DFT results

Crystal  Symmetry  Method  Remark  Net moment [μB/atom]
Hf₈Pt₃B₆  No. 65  r2SCAN  -  0.00
Tl2SiKrF6  I4/mmm  r2SCAN  -  0.00
LuV2Si2C  P4/mmm  r2SCAN  the magnetic order is undecided  0.00
SrLa₃Al₈  No. 160  r2SCAN  -  0.00
YMnIn  No. 63  r2SCAN  -  0.00
Ca₂Fe₂O₅  No. 123  r2SCAN+U  -  0.00
K₃MnO₄  No. 121  r2SCAN  -  0.00
Cs3Bi2I6Cl3  P-3m1  PBE  -  0.00
ScTh₂PSe₄  No. 15  r2SCAN+rVV10  -  0.00
B2 TmAu  -  r2SCAN  4f moments left out  0.00
LaFeI₅Br  No. 1  r2SCAN+rVV10  -  0.00
LiSi₂B  No. 138  PBE  -  0.00